DFT results

dissociative electron attachment to gas-phase WCl producing W⁻ and Cl was studied in CCSD(T)//ωB97X-D3(BJ) (remark: not checked against measurements), where its thermochemical reaction threshold ΔE(0 K) equals 3.04 eV.